Simulation summary

cubic ordered Sn0.75Si0.25C (P-43m), +0.8% (001) biaxial strain; DFT (LDA); volume: 14.1 Å³ per atom
tetragonal Ti2PdZn (P4/mmm), -3% (001) biaxial strain; vdW-DF; volume: 16.1 Å³ per atom
cubic Zr3N4 (I-43d); MACE-MPA-0 (machine-learned potential); volume: 16.4 Å³ per atom
tetragonal NbTiCr2N2 (P4mm); PET-OMat-S (machine-learned potential); volume: 10.9 Å³ per atom